First-principles data

| compound | symmetry | system | theory | remark | result |
|---|---|---|---|---|---|
| ordered Sn1.5Ge3.5Pb3 | R3m | - | r2SCAN | - | ρ 6.838 g/cm³; mean nearest-neighbour distance 2.664 Å; a-axis length 4.470 Å; lattice constant c 88.74 Å; mean bond length between the Pb site and its 4 nearest neighbours 2.822 Å |
| Cu3NiRu | Imm2 | +3.38% shear, axes [010] and [100] | PET-MAD-S 1.6 (machine-learned potential) | - | strain energy 4.776 meV atom⁻¹; shearing stress 3.900 GPa |
| Ag2HgS2Se2Sn | Cm | - | r²SCAN+D3(BJ) | doubtful | 50th-percentile optical transition energy 3.201 eV |
| CoMn4Ni4Pt | P4/m | +3% (001) biaxial strain | CHGNet 0.3.0 (machine-learned potential) | not the ground state | strain energy 0.898 meV atom⁻¹; direction-averaged in-plane stress σip (positive for tension) 0.302 GPa |
| V8W | I4/mmm | - | AM05 | - | density of states N(E) averaged over approximately EF ± 0.2 eV 1.496 states/eV per atom |
| Cl6Mg2Pb | P-31m | +1.5% (0001) biaxial strain | PBEsol | - | strain energy 1.890 meV atom⁻¹; direction-averaged in-plane stress σip (positive for tension) 0.875 GPa |
| CuEu | P6_3/mmc | - | SevenNet-l3i5 (machine-learned potential) | - | GH 7.48 GPa; polycrystalline Young's modulus (Hill) 20.23 GPa; elastic modulus C11 59.84 GPa; elastic modulus C12 38.49 GPa; elastic modulus C13 12.91 GPa; elastic modulus C33 16.37 GPa |
| BaCaOSb2Sr2 | I4mm | - | PBEsol | - | E_f -1.6 eV/atom |
| Ni2PdPtSi4Zr4 | Pm | - | PBEsol+DMFT | - | highest long-lived on-site d-electron moment in the paramagnetic (PM) phase 0.021 Bohr magnetons; highest instantaneous on-site magnetic moment of the d electrons 1.024 Bohr magnetons |
| Pb2SSe3Sn2 | P3m1 | at 3 GPa | LDA | - | hole effective mass mh* harmonically averaged over directions 0.165 m_0 |
| HfMoNb | P3m1 | - | PET-OMAD-S (machine-learned potential) | - | elastic-constant Debye temperature TD 257.6 K |
| CInNbSc | P-3m1 | - | r²SCAN+SOC | - | E_f -0.6 eV/atom |
| NbSe4Zr | P2/m | uniaxial strain ε = +1.5% along [001] | HSE06 | - | density of states N(E) averaged over approximately EF ± 0.2 eV 0.293 states/eV per atom |
| Ag2S2SnTe2Zn | Fmm2 | - | LDA | - | computed band gap 0.0 eV |
| NaAlTe2 | I-42d | - | r2SCAN | - | elastic modulus C13 21.88 GPa; elastic modulus C33 21.11 GPa; elastic modulus C44 13.88 GPa; Hill-averaged Poisson ratio 0.353; longitudinal wave speed cL in a polycrystal 3.048 km s⁻¹; transverse elastic wave velocity in the polycrystal 1.453 km s⁻¹ |
| AlInS3 | P6_3/mmc | -2% (10-10) biaxial strain | PBEsol | doubtful | average high-frequency dielectric constant 7.645; n_avg (long-wavelength limit, mean over directions) 2.765 |